[r2SCAN+rVV10] Ru_2 cluster on α-cristobalite SiO₂(101) functionalized with Cl at 4.9 per nm², most favorable adsorption geometry found, cluster unreacted with the surface (remark: this method missed its lab check; rests on an intact structure that is metastable against reacting with the surface; the flat form may be barely stable, or a saddle; its magnetic state differs between methods): energy per metal atom referenced to the bulk phase of the metal = 4.88 eV, energy released per atom on forming the adsorbed cluster from free gas-phase atoms (positive if exothermic) = 1.79 eV
[LAK ΔSCF on r2SCAN geometries] amorphous indium gallium oxide with an atomic In:Ga ratio of 2:1, In atom (neighbours O at 2.11, 2.12, 2.14 and 2.36 Å; H at 1.78 Å; nearest metal Ga at 3.04 Å; 1.78 Å from the defect) at interstitial H (charge -1; as H on metal; nearest metals In at 1.8 Å, In at 2.0 Å, Ga at 2.4 Å, Ga at 3.3 Å and Ga at 3.6 Å) (remark: not checked against measurements; a learned potential made the glass; usually not the lowest form at this charge; without the cell's charged background, about 0.2 eV higher per unit of positive charge): In 3d XPS binding energy shift vs. the mean over In atoms in the defect-free film = -0.02 eV
[HSE06 on r2SCAN geometries] non-crystalline In–Ga–Zn oxide with [In]:[Ga]:[Zn] = 1:4:1, Ga atom (bonded to 4 O; 3.86 Å from the defect) at an O vacancy (charge +2; the missing O was bonded to 2 In and 1 Ga; nearest metals In at 2.3 Å, Ga at 2.7 Å, In at 2.8 Å, Ga at 3.1 Å and Ga at 3.3 Å) (remark: such values missed their lab check; a learned potential made the glass): ⁷¹Ga QCC (C_Q) = -14.8 MHz
[rev-vdW-DF2 with HSE06 band edges] Ta₃N₅ (Cmcm, No. 63), point defect Ir_{Ta}, site 8f (6 N, ⟨d⟩ = 2.09 Å), chemical potentials of the pure elements (remark: not checked against measurements): formation energy ΔEf with the Fermi level at the center of the bandgap = 6.63 eV, ground-state defect charge for EF − EV = Eg/2 = -1 e
[PBEsol] Cr solute atom at a CSL interface of Cu(111) and Ru(0001), 1 solute per 0.72 nm², 13:12 surface unit cell match, twist angle 16.1°, Ru strain -2.7% and -2.7% (remark: the same calculation in r2SCAN missed its lab check; an idealized interface, with no sites tried inside the Ru; the conductor would break within itself first): Rice-Wang strengthening energy per solute atom (positive = strengthening, negative = embrittling), solute remaining on the Ru surface = 0.71 eV
[harmonic transition-state theory on rev-vdW-DF2] reaction Rh(C2H4)2(acac)* → Rh(C2H4)2* + acac* on Rh(211) precovered with 11.2 B per nm², 1.78 nm² cell, acac: acetylacetonate (remark: this method missed its lab check on clean surfaces' barriers; may be too fast, as any rise to the separated fragments isn't counted): base-10 logarithm of the forward reaction rate constant in s⁻¹ at 200 °C = 10.0, base-10 logarithm of the forward reaction rate constant in s⁻¹ at 300 °C = 10.6, base-10 logarithm of the forward reaction rate constant in s⁻¹ at 400 °C = 11.0
[rev-vdW-DF2] CH₃ on the Si-terminated (112) surface of tetragonal MoSi₂ bearing 2.4 (CH₃)₃CN species per nm², supercell area of 1.65 nm² (remark: this method missed its lab check on clean surfaces): adsorption energy (negative values indicate binding) = -2.49 eV
[rev-vdW-DF2] anatase (001) surface of TiO₂, hydroxylated with 4.7 terminal OH per nm², band of the bend of OH bonded to Ti (mixed with the torsion of OH bonded to Ti; the 3rd highest in wavenumber of 4 such; 2 modes per cell), 1.3 nm² surface cell (remark: such values missed their lab check in r2SCAN+rVV10; the real surface's full reconstruction is left out): intensity-weighted band centre (harmonic) = 747 cm-1
[rev-vdW-DF2//r2SCAN+rVV10] amorphous Si3N4 with 4.3 F and 4.3 NH per nm², etch step (*N)2(*NH)SiF + H2O(g) → (*N)2SiF(OH)···*NH2 (H2O adding across the Si-N back bond (to *NH)), at the Si that starts bonded to F at 1.59, N at 1.69, N at 1.80 and N at 1.84 Å, 1.16 nm² cell (remark: r2SCAN+rVV10 missed its lab check on barriers; its edge-sharing tetrahedra may be unusually reactive; one patch of a glass that a learned potential made; one site of one small amorphous model; other bonds change too; the surface is metastable, as it has a lower form): reverse barrier height = 3.66 eV
[PBEsol on HSE06 geometries] diamond cubic Si (Fd-3m), Ga on Si's site next to Te on Si's site, charge 0, spin 1/2, about C3v symmetry, nucleus: Si with 3 Si at 2.33 to 2.34 Å and 1 Te at 2.62 Å, with the most spin, mean of 3 alike (remark: the cell is far too small for this state; sensitive to the k-mesh): atomic spin population (Voronoi partitioning) = 0.062 electrons
[r2SCAN] V_O–F complex near the o-Hf₀.₅Zr₀.₅O₂(100)/a-SiO₂ interface, d = 1.8 Å from interface 2, in the o-Hf₀.₅Zr₀.₅O₂ region (remark: one site in one model; shallow levels aren't counted): stable charge across the gap of orthorhombic Hf0.5Zr0.5O2 = 1 e
[r2SCAN ΔSCF] monoclinic HfO₂, Mg_{Hf}-Nb_{Hf} associate, charge -1, atom: O with 1 Nb at 1.87 Å, 1 Hf at 2.08 Å and 1 Mg at 2.27 Å, 1.9 Å from the defect (remark: such values missed their lab check): O 1s binding energy shift with respect to the corresponding site in the pristine bulk = -0.08 eV, O 1s core-level binding energy shift relative to the average over O sites in the perfect crystal = -0.32 eV, initial-state component of the oxygen 1s XPS chemical shift, referenced to the same crystallographic site in the defect-free host = 0.21 eV, final-state contribution to the O 1s core-level shift relative to the same site in the perfect crystal = -0.29 eV
[r2SCAN+rVV10//rev-vdW-DF2] reaction Co(iPr-amd)2* → Co(CH3CH(CH3)NC(CH3)NC(CH3)CH3)(iPr-amd)* + H* on Co/Si-terminated CoSi(100) precovered with 14.1 Si per nm², 1.56 nm² cell, iPr-amd: N,N'-diisopropylacetamidinate (remark: the same calculation in rev-vdW-DF2 missed its lab check on clean surfaces' barriers; the surface itself rearranges; DFT didn't follow the whole path; the slab's lower magnetic state isn't used; may be bound too weakly, as this method favours another spin; it binds differently on the clean surface): transition-state energy relative to that on the clean surface, both referenced to the gas phase = 2.96 eV
[r2SCAN] zinc blende ZnTe, P_{Te}-Hᵢ associate, charge 0, C3v symmetry, local vibrational mode: the 7th highest of 7 found about its light atoms, mostly of atoms other than the defect's H and P, in a phonon gap (remark: the defect has a further local mode, which wasn't calculated): fraction of the mode's kinetic energy on a Zn atom 2.35 Å from the defect's P atom (largest fraction among 3 such atoms) = 0.16, squared amplitude of the normalized mass-weighted eigenvector on a Zn atom 2.35 Å from the defect P, 2nd largest of 3 such values = 0.14, 3rd highest kinetic energy distribution (KED) fraction among the 3 zinc atoms 2.35 Å from the defect's phosphorus = 0.12, mode kinetic energy fraction on the top contributor of 4 nearby Te atoms = 0.07, normalized kinetic energy distribution (KED) weight of the Te atom contributing 2nd most to the mode out of 4 nearby = 0.04, mode kinetic energy fraction on the 3rd-largest contributor of 4 nearby Te atoms = 0.04
[r2SCAN] non-crystalline In–Ga–Zn oxide with [In]:[Ga]:[Zn] = 1:3:6, metal with a share of the trapped electrons at an O vacancy (charge 0) (remark: such values missed their lab check; a learned potential made the glass; some sites may ionize in a larger cell; some sites include a lasting rearrangement of the glass): maximum magnitude of C_Q(⁷¹Ga) over 31 such Ga sites = 55.9 MHz, 1σ dispersion of the absolute quadrupole coupling constant C_Q of gallium-71 over 31 sites occupied by gallium = 9.3 MHz
[r2SCAN] interstitial-type O defect near the boundary of non-crystalline Al₂O₃ on non-crystalline SiO₂, 0.3 Å into the amorphous SiO2 from interface 2, bonded to 1 Al + 1 O + 1 Si at charge 0, bonded to 3 Al at charge -2 (remark: one site in one model; shallow levels aren't counted; its depth differs with its charge): q(EF = E_VBM), a-Al₂O₃ = 0.00 e, equilibrium charge state at EF = EC in a-Al₂O₃ = -2 e
[r2SCAN] Pca2₁ ZrO₂ with Sr on 6.25% and Ta on 12.5% of the cation sites, zero pressure, one Zr₂₆Ta₄Sr₂O₆₄ SQS (remark: not checked against measurements): tr(ε∞)/3 = 5.02
[r2SCAN] MgO (Fm3̄m, No. 225), point defect Pd_{Mg}, net magnetization 2 μB (q = 0), 1 μB (q = -1) (remark: such values missed their lab check): PL FWHM (0 K, hole capture, initial charge -1) = 0.68 eV
[rev-vdW-DF2] CH adsorbed on Si-terminated IrSi(011) (axes b < a < c) precovered with 7.6 Si per nm², 1.57 nm² cell: adsorbate net charge from Bader charge analysis = -1.87 e, adsorbate-induced work function change = -0.17 eV, harmonic ν_max of the adsorbate = 3022 cm-1
[RPBE on r2SCAN geometries] NiSi (Pnma), Ca migration by the vacancy mechanism, on Si's site, paired with a vacancy of Si, axes b < a < c (remark: the same calculation in r2SCAN missed its lab check; an upper bound): diffusion activation energy at constant vacancy concentration = 0.74 eV
[PBEsol ΔSCF on HSE06 geometries] polar-face SiO₂/4H-SiC interface model 4, C atom (bonded to 1 C at 1.52 Å and 3 Si at 1.96 to 2.01 Å; 1.6 Å from the defect's centre; 1.3 Å into the 4H-SiC from the interface at the Si face (0001) of 4H-SiC) at a regular C-C bond with added F (charge +1; 0.2 Å into the 4H-SiC from the interface at the Si face (0001) of 4H-SiC) in a stack (remark: atoms' shifts narrowly missed their lab check; one small model of the interface; the passivant doesn't stay bonded at the defect; a bond of the stack has broken; the named bond stays whole, and another breaks): XPS binding-energy shift of C 1s from the same atom's defect-free value = 0.86 eV, C 1s chemical shift due to initial-state effects, relative to the same atom in the defect-free system = 1.00 eV, final-state relaxation contribution to the C 1s BE shift vs. the same atom with no defect = -0.14 eV
[harmonic transition-state theory on RPBE//rev-vdW-DF2] reaction SiH₂Cl₂* → SiHCl₂* + H* on Si-terminated Mo₃Si(110) precovered with 3.0 CO per nm², supercell area of 1.35 nm²: log10 of the reactive sticking probability at 300 °C, assuming no blocking by the layer = -0.4
[HSE06 ΔSCF] SiO₂-covered Si(111) (model #2), O atom (bonded to 2 Si at 1.61 to 1.66 Å with an angle of 140°; 3.7 Å from the defect's centre; at the interface) at a Si dangling bond (backed by three Si, a centre of the Pb family) (charge -1; 1.2 Å into the Si from the interface) in a stack (remark: atoms' shifts narrowly missed their lab check; one small model of the interface): XPS binding-energy shift of O 1s from the same atom's defect-free value = -0.44 eV
[r2SCAN+rVV10//rev-vdW-DF2] CH₃OH on EtCp-precovered Mo(110) (2.3 EtCp/nm²), supercell area of 1.75 nm² (remark: the same calculation in rev-vdW-DF2 missed its lab check on clean surfaces): adsorption energy (negative values indicate binding) = -0.54 eV